## WMoSi4 (Imma), (110) surface, 3.9 Å film
PBEsol results
surface energy: 2.76 J/m²

## alpha-Zr (P63/mmc), (10-10) surface, 13.8 Å film
RPBE results
remark: doubtful: it includes the strain energy of another functional's geometry
surface energy: 1.52 J/m²
measured: Zr (α (hcp), P63/mmc): mean surface energy = 1.9 J/m²

## BaAl4 (I4/mmm), (100) surface, 6.9 Å film
PET-OMAD-S (machine-learned potential) results
surface energy: 0.79 J/m²

## AgAuIn2O4 (P-6m2), (11-20) surface, 4.9 Å film
PBEsol results
surface energy: 0.97 J/m²